DFT results

At the CCSD(T)//ωB97M-V level, the gas-phase reaction La(NMe2)3 + H2O → La(NMe2)2(OH) + HNMe2 (remark: not checked against measurements; the saddle lies below the separated products; the reactants first form a complex; a lower saddle may have been missed; the barrier from the reactants' complex may be much higher) shows a one-step activation enthalpy at 298 K relative to the separated reactants of -75.3 kJ/mol.